Calculated properties

## Ti-terminated L10 TiAl(110) with a flat, clean surface, single primitive cell in the surface plane, no lateral supercell
r2SCAN meta-GGA results
relaxation of the surface layer spacing d12 (positive if it expands): -10.2 %